Computed values

a collision-limit estimate on r2SCAN-D4//PBE0-D3(BJ) gives the gas-phase reaction ZrCp(NMe2)3 → Zr(NMe2)3 + Cp (remark: not checked against measurements) an upper-limit estimate of log10(k_∞ / s⁻¹) at T = 200 °C of -21.4, an upper-limit estimate of log10(k_∞ / s⁻¹) at T = 300 °C of -14.2 and an upper-limit estimate of log10(k_∞ / s⁻¹) at T = 400 °C of -9.1.

a collision-limit estimate on ωB97M-V//PBE0-D3(BJ) gives the gas-phase reaction SnCl2(PMe3) → SnCl2 + PMe3 (remark: not checked against measurements) an upper-limit estimate of log10(k_∞ / s⁻¹) at T = 200 °C of 6.6, an upper-limit estimate of log10(k_∞ / s⁻¹) at T = 300 °C of 8.6 and an upper-limit estimate of log10(k_∞ / s⁻¹) at T = 400 °C of 10.0.